Computed values

Task: estimate the ωB97M-V (PySCF) result for the insertion of AlH into H3Ge-NH2.
Answer: E_bind of the complex 58.73 kJ mol⁻¹